Task: estimate the DFT-LDA result for a neutral S vacancy in galena (PbS) (space group Fm-3m) (32-atom cell, S-rich) (remark: doubtful: it includes the strain energy of another functional's geometry).
Answer: defect formation enthalpy ΔHf 2.80 eV

Q: What does HSE06@PBE give for an ultrathin sheet of ordered GeSb2Se0.5Te3.5 (space group Cm, #8) (1 layer)?
A: The calculated Eg is 0.57 eV.